{"formula": "polar orthorhombic (Pca21) HfO2 with Sr on 6.25% of the cation sites and Mo on 6.25% of the cation sites", "case": "zero stress, one Hf28Sr2Mo2O64 special quasirandom structure (SQS)", "xc": "r²SCAN", "remark": "not checked against measurements", "unit-cell edge length a [Å]": 5.276, "lattice constant b [Å]": 5.065, "c-axis length [Å]": 5.094}
{"formula": "adsorbate-free Mo(110)", "case": "band of the antisymmetric C-H stretch of CH3 bonded to Al and Mo (one mode per cell) at the reacting site after the step AlHMe2 → AlMe2* + H*, lateral cell size 1.1 nm²", "xc": "rev-vdW-DF2", "remark": "not checked against measurements; the product may have lower forms", "per-cell infrared absorption intensity for light polarized normal to the surface [km/mol]": 0.0}
{"formula": "HfF3 on Si-terminated HfSi(210) (b < c < a setting)", "xc": "rev-vdW-DF2", "remark": "this method missed its lab check on binding energies", "harmonic Gibbs free energy of adsorption at 10 Pa and 200 °C [eV]": -1.87, "harmonic Gibbs free energy of adsorption at 10 Pa and 300 °C [eV]": -1.59, "harmonic Gibbs free energy of adsorption at 10 Pa and 400 °C [eV]": -1.32}
{"formula": "a-In–Ga–Zn–O with cation ratio In:Ga:Zn = 1:3:2", "case": "10 non-hydroxyl O atoms (those within 4 Å of the defect) at interstitial H (charge +1; as a hydroxyl; nearest metals Zn at 2.5 Å, Zn at 2.5 Å, In at 2.6 Å, In at 2.7 Å and In at 2.8 Å)", "xc": "r²SCAN", "remark": "not checked against measurements; a learned potential made the glass; without the cell's charged background, about 0.2 eV higher per unit of positive charge", "mean O 1s binding energy shift in the initial-state approximation, relative to the same atoms without the defect [eV]": 0.17}
{"formula": "GaP (F-43m) with Sn on 6.25% of the Ga sites (1.5×10²¹ cm⁻³)", "case": "periodic array of neutral dopants, at the undoped r2SCAN lattice, no spin-orbit coupling", "xc": "HSE06 on r2SCAN geometries", "remark": "not checked against measurements; the sampled k-points may miss some valleys", "Fermi level relative to the conduction band minimum [eV]": 0.327}
{"formula": "bare Cu(100)", "case": "ordered monolayer of the amine C6H7N (R-NH2 → RNH2*, R = phenyl), 4.51 molecules per nm², 2 per cell", "xc": "r2SCAN+rVV10 on rev-vdW-DF2 geometries", "remark": "this kind of calculation missed its lab check; such changes were mostly too negative; not every molecule is bonded to the surface", "work function change upon coating [eV]": -1.35}
{"formula": "amorphous In-Zn oxide (In:Zn = 5:1)", "case": "O atom (bonded to 4 In at 2.13 to 2.23 Å) (the higher in coupling of 2 such), defect-free, quenched sample 3", "xc": "HSE06 on r2SCAN geometries", "remark": "such values missed their lab check; a learned potential made the glass", "¹⁷O quadrupolar coupling constant C_Q [MHz]": 2.28}
{"formula": "the transition state of the gas-phase protolysis NbH3Cp2 + CH3OH → NbH2(CH3O)Cp2 + H2", "case": "singlet path", "xc": "ωB97X-D3(BJ)", "imaginary frequency magnitude [cm^-1]": 721, "niobium–hydrogen interatomic distance for the additional bond joining the reactants [Å]": 2.14, "MBO(Nb–H) for the additional bond between reactants 1 and 2": 0.17, "Hirshfeld charge of the first reactant fragment [e]": 0.26}
{"formula": "reaction of Ga(C2H5)2(OH) with H2O to form Ga(C2H5)(OH)2 and C2H6 in the gas phase", "xc": "ωB97X-D3(BJ)", "entropy change of the reaction at 298 K and 1 bar [J/(mol K)]": -1.8, "reaction zero-point energy change ΔE_ZPE [kJ mol⁻¹]": 6.2}
{"formula": "amorphous In-Ga-Zn oxide (In:Ga:Zn = 1:2:1)", "case": "Zn atom (bonded to 4 O at 1.94 to 2.03 Å), defect-free, quenched sample 5", "xc": "HSE06 on r2SCAN geometries", "remark": "such values missed their lab check; a learned potential made the glass", "C_Q(⁶⁷Zn) [MHz]": 16.8}
{"formula": "orthorhombic Ta3N5", "sg": "Cmcm", "case": "Au_i defect", "xc": "r2SCAN with HSE06 band edges", "remark": "a lower state may be missing; spin-orbit coupling matters here, and is left out; less sure for a partly filled d or f shell", "ε(3+/1+) − Ev [eV]": 0.68, "Ec − ε(3+/1+) [eV]": 1.59}
{"formula": "amorphous In-Zn mixed oxide with a molar In-to-Zn ratio of 1:3", "case": "O atom (neighbours Zn at 1.89 Å (which has 3 O), Zn at 2.07 Å (4 O), In at 2.17 Å (6 O), In at 2.26 Å (5 O); 2.56 Å from the defect) at an O vacancy (charge +2; the missing O was bonded to 1 In and 3 Zn; nearest metals Zn at 2.2 Å, Zn at 2.2 Å, In at 2.6 Å, Zn at 2.6 Å and Zn at 3.5 Å)", "xc": "r²SCAN", "remark": "not checked against measurements; a learned potential made the glass; without the cell's charged background, about 0.2 eV higher per unit of positive charge; with the core hole its sign may differ", "ΔEB(O 1s, initial state) with respect to the pristine-film O average [eV]": 0.59, "initial-state contribution to the O 1s binding energy shift, referenced to the same atom with no defect present [eV]": 0.55}
{"formula": "AlAs", "sg": "F-43m", "case": "(111) surface, 19.7 Å slab, with a stepped cut in a cell of 8.03 × 8.03 Å at 60°, on one of the slab's two faces, for the Al atom 1.51 Å below the outermost atom", "xc": "r²SCAN", "remark": "may depend on the slab's thickness", "net Bader charge [e]": 1.99, "d_min(Al-As) [Å]": 2.483}
{"formula": "BN", "sg": "F-43m", "case": "B on N's site, charge -1, spin 1/2, about C3v symmetry, nucleus: B with 4 B at 1.60 to 1.73 Å, part of the defect and with the most spin", "xc": "HSE06", "remark": "in a test radical the isotropic part was over 25% off the all-electron value", "a_iso(¹¹B) [MHz]": 1.56, "dipolar hyperfine coupling T of ¹¹B (A∥ = a_iso + 2T) [MHz]": 32.2}
{"formula": "MgZn7Se8", "sg": "F-43m", "case": "interstitial Ta, an ordered alloy", "xc": "HSE06", "remark": "a lower state may be missing; a further charge may be stable; this method missed its lab check", "most positive thermodynamically stable charge state [e]": 3, "lowest stable charge state [e]": 0.00}
{"formula": "amorphous In-Ga mixed oxide with a molar In-to-Ga ratio of 1:5", "case": "O atom (neighbours Ga at 1.89 Å (which has 4 O), Ga at 1.90 Å (4 O), Ga at 2.02 Å (4 O); 1.98 Å from the defect) at an O vacancy (charge 0; the missing O was bonded to 3 Ga; nearest metals Ga at 1.5 Å, Ga at 1.7 Å, Ga at 1.9 Å, Ga at 3.6 Å and Ga at 3.6 Å), 1 eV broadening, energies calibrated against the measured ZnO peak", "xc": "LAK with a full core hole on r2SCAN geometries", "remark": "not checked against measurements; a learned potential made the glass", "oxygen K-edge photoabsorption cross section at peak 1 of 5 [Mb]": 0.72, "O K-edge XAS intensity at the top of peak 2 of 5 (as a cross section) [Mb]": 0.71, "O K-edge absorption cross section at the 3rd of 5 peaks [Mb]": 0.73, "O K-edge NEXAFS peak height (absolute cross section, 4th of 5 peaks) [Mb]": 0.70, "O K-edge NEXAFS peak height (absolute cross section, 5th of 5 peaks) [Mb]": 0.73}
{"formula": "H interstitial in amorphous In-Al-Zn-O (In:Al:Zn = 3:1:2)", "case": "154-atom model no. 4", "xc": "HSE06 + transition-state theory with r2SCAN prefactors", "remark": "a learned potential made the glass; the activation energy is too high, to judge by measurements on In-Ga-Zn oxides", "Ea(D) of the defect (q = +1, 100–400 °C) [eV]": 1.39, "log10 of the diffusion pre-exponential factor D0 in cm²/s, charge state +1, 100 to 400 °C": -1.9}
{"formula": "Si dangling bond (Si₂Ge back-bonds) near the interface of SiO2 with Si0.5Ge0.5(001) strained to the Si lattice", "case": "0.8 Å into the Si0.5Ge0.5 from interface 2, total charge 0, reaction: Si• + NH3 → Si-NH2 + H", "xc": "RPBE", "remark": "one path at one site in one model; the bonds that change differ from those named; the released atom ends up bonded, not free; not checked against measurements", "apparent activation energy relative to the separated neutral dangling bond and gas-phase NH3 [eV]": 1.86, "EFS − E(DB⁰) − E(NH3, gas) [eV]": 1.13}
{"formula": "(110) surface of tungsten, initially bare, with 7.1 fluorine atoms added per square nanometer", "case": "recoil ejection of W from the surface, kick along the outward normal to the W atom, which has 10 W-W and 2 W-F bonds to the surface and lies 1.55 Å below the highest atom, 0.85 nm² cell at 0 K, one trajectory after a recoil of 11.98 eV, the departing fragment being the kicked atoms with any ligands that hung on them, less any that have broken away", "xc": "r2SCAN molecular dynamics", "backward pull on the departing fragment at 169.57 fs [eV/Å]": 1.72, "backward pull on the departing fragment at 231.68 fs [eV/Å]": 0.60, "backward pull on the departing fragment at 316.67 fs [eV/Å]": 0.30}
{"formula": "a-In–Ga–Zn–O with cation ratio In:Ga:Zn = 1:4:1", "case": "O atom (bonded to 1 In and 3 Ga; 3.73 Å from the defect) at an O vacancy (charge +2; the missing O was bonded to 3 In and 1 Ga; nearest metals In at 2.4 Å, In at 2.5 Å, In at 2.5 Å, Ga at 2.5 Å and Ga at 3.2 Å)", "xc": "HSE06 on r2SCAN geometries", "remark": "such values missed their lab check; a learned potential made the glass; includes a lasting rearrangement of the glass", "¹⁷O quadrupolar coupling constant C_Q [MHz]": 2.13}
{"formula": "a-In–Ga–Zn–O with cation ratio In:Ga:Zn = 4:2:3", "case": "H atom (neighbours Ga at 1.59 Å (which has 3 O), In at 2.18 Å (5 O); nearest O at 2.45 and 2.55 Å) at an O vacancy holding one H (charge -1; as H on metal; the missing O was bonded to 2 In and 1 Ga; nearest metals In at 1.8 Å, In at 1.8 Å, Ga at 2.1 Å, In at 3.1 Å and Ga at 3.2 Å)", "xc": "HSE06 on r2SCAN geometries", "remark": "such values missed their lab check, which had only other elements; a learned potential made the glass; it may ionize in a larger cell; metals trap two of the electrons, and in HSE06 such forms are almost never as stable as charge +1", "C_Q(²H) [MHz]": 0.079, "EFG asymmetry parameter η": 0.06}
{"formula": "monoclinic ZrO2", "sg": "P21/c", "case": "Mg_Zr–N_O center, charge +2, spin 1/2, on the O site with 3 Zr at a mean 2.09 Å, about C1 symmetry, nucleus: Zr with 6 O at 2.00 to 2.30 Å and 1 N at 2.63 Å, 2.63 Å from the atom with the most spin", "xc": "r2SCAN on HSE06 geometries", "quadrupolar coupling constant of ⁹¹Zr [MHz]": 55.4, "N↑ − N↓ in the atom's Voronoi cell [electrons]": 0.028}
{"formula": "a free-standing (-111) film of 6 cation layers cut from monoclinic (P21/c) ZrO2", "case": "with 2 H2O taken up on each face, doped with 1 La for Zr and 1 interstitial H per 44 Å² cell, dopants in the outermost cation layer", "xc": "r2SCAN+rVV10", "remark": "not checked against measurements", "average bond-vector change from doping in cation layer 1, counting from the doped side [Å]": 0.32, "average bond-vector change from doping in cation layer 2, counting from the doped side [Å]": 0.08, "average bond-vector change from doping in cation layer 3, counting from the doped side [Å]": 0.04, "average bond-vector change from doping in cation layer 4, counting from the doped side [Å]": 0.02, "average bond-vector change from doping in cation layer 5, counting from the doped side [Å]": 0.01, "average bond-vector change from doping in cation layer 6, counting from the doped side [Å]": 0.01}
{"formula": "the reaction Rh(CH2CHCH2)(CO)2* → Rh(CO)2* + CH2CHCH2* on Al/Rh-terminated RhAl(110) precovered with 15.8 Rh per nm²", "case": "1.01 nm² cell", "xc": "rev-vdW-DF2", "remark": "this method missed its lab check on clean surfaces' barriers; it may split as it lands; the saddle is mainly another motion than the bond's breaking", "activation energy from the adsorbed reactant [eV]": 1.33}